Computed values

compound; system; method; remark; result
amorphous Al2O3 with 7.2 F per nm²; ligand transfer F* + GeCl4 → Cl* + GeFCl3, which hands Cl to a top Al atom (originally bonded to 2 O and 2 F), 1.11 nm² cell; r²SCAN+rVV10; "one patch of a glass that a learned potential made; the surface is metastable, as it has a lower form"; "Bader charge on the reacting Al atom in the transition state 2.59 e; Bader charge on the reacting F atom in the transition state -0.79 e; Bader charge on the reacting Ge atom in the transition state 2.09 e; Bader charge on the reacting Cl atom in the transition state -0.74 e"
an O vacancy near the interface of HfO2/SiO2 on Si(110); 1.2 Å into the amorphous SiO2 from interface 1, the upper (110) face of Si against SiO2, at a site bonded to 2 Si; HSE06 hybrid DFT; "one site in one model; a charge may be bound only by the small cell"; "total spin magnetization in charge state -2 0.00 Bohr magnetons; R_min(Si-Si) across the vacancy (charge -2) 2.37 Å"
zincblende BeO with 33.3% Zn cation substitution; stress-free, Be32Zn16O48 SQS supercell, one configuration; r²SCAN+rVV10; not checked against measurements; ΔE vs. wurtzite (B4) -0.5 meV per formula unit
Hf0.5Zr0.5O2 (polar orthorhombic Pca2₁) doped with Mg on 6.25% of the cation sublattice and charge-balanced by vacancies on 3.12% of O sites; biaxially strained (0%) (111) film, single Hf15Zr15Mg2O62 SQS, coherent polarization reversal by exchange of the polar and nonpolar spacer layers; r²SCAN+rVV10; -; "cell volume per cation at the saddle point 33.44 Å^3; theoretical VBM–CBM gap (at the transition state) 4.3 eV"
a 4-atom Co cluster on bare AlN(10-10); lowest flat-lying form; r²SCAN+rVV10; -; "shortest Co-Co distance in the cluster 2.13 Å; distance to the nearest surface N atom 1.88 Å; cluster net charge from Bader analysis 0.03 e; m_s of the cluster (Hirshfeld, net) 8.4 Bohr magnetons; adhesion energy relative to the free cluster frozen in its supported geometry (positive = bound) 7.50 eV"
Cl-doped HfS2 (P3̅m1), 2.08% Cl_S, 6.2×10²⁰ cm⁻³; layered crystal in bulk form, neutral dopant superlattice, r2SCAN+rVV10 cell parameters of the undoped host, SOC excluded; LAK on r²SCAN+rVV10 geometries; the same calculation in HSE06 missed its lab check; "electron optical mass (pristine host, rigid-band model, same carrier concentration) 0.730 m₀; unscreened Drude plasma frequency of the pure host with equivalent rigid-band electron doping 1.08 eV"
hydroxylated monoclinic HfO2(001) surface (7.6 bridging OH/nm²); "C atom (in C4H12HfN2; bonded to 3 H and N; one of 4 alike) of the adsorbed product of the step O-H* + O-Hf(NMe2)3* → (O)2Hf(NMe2)2* + HNMe2 (earlier: Hf(NMe2)4 binds at O-H and loses NMe2 as HNMe2), adsorbed at an areal density of 0.95/nm²"; PBEsol ΔSCF on r²SCAN+rVV10 geometries; "not checked against measurements; the product may have lower forms"; carbon 1s core-electron binding-energy shift relative to C bonded to 3 H and N in gaseous Hf(NMe2)4, averaged over 8 such atoms -0.42 eV
bare wurtzite ZnO(10-10); ordered monolayer of the carboxylic acid C3H6O2 (R-COOH → RCOO* + H*, R = ethyl, H* on a surface anion); BEEF-vdW on rev-vdW-DF2 geometries; "not checked against measurements; a small difference, which magnifies errors"; "grafting energy per additional molecule between grafting densities of 2.98 and 3.98 nm⁻² (negative = favourable) -1.3 eV; grafting energy per additional molecule between grafting densities of 3.98 and 4.47 nm⁻² (negative = favourable) -0.8 eV"